r²SCAN predicts that the (10-11) surface of lithium calcium phosphide (Li4CaP2) [R-3m] has a surface energy σ of 0.65 J/m2.
r²SCAN+U gives FeVSbO6 [P4_2nm] a K_0 of 226 GPa.